First-principles data

Calculations on zinc-blende CdS (F4̄3m, no. 216) with DFT (LDA) yield a computed smallest direct gap of 0.845 eV. As measured, it has a band gap of 2.42 eV (sphalerite, 298 K).
With rVV10, we obtain for a freestanding sheet of orthorhombic CrOCl (Pmmn, no. 59) (3-layer stack) a direction-averaged hole mass m_h (harmonic mean) of 0.733 m_0 and a maximum local spin moment of 2.400 μ_B.